[r2SCAN] rhombohedral Na4CeNp3S8 [R-3m, no. 166]: electrons per atom (filled shells, Ce 5d) = 1.8, electrons per atom (filled shells, Ce 4f) = 1.2, band centre from the valence band top (filled shells, Ce 4f) = -0.28 eV, electrons per atom (filled shells, Np 6d) = 1.9, electrons per atom (filled shells, Np 5f) = 4.2, band centre from the valence band top (filled shells, Np 5f) = -0.86 eV
[r2SCAN+rVV10] BaCaInN [Cmcm]: plasma frequency = 2.29 eV, rms Fermi velocity = 3.93 ×10⁵ m/s, resistivity times mean free path = 41.8 ×10⁻¹⁶ Ω m², lowest plasma frequency = 0.41 eV, highest plasma frequency = 3.07 eV, resistivity times mean free path along best axis = 26.1 ×10⁻¹⁶ Ω m²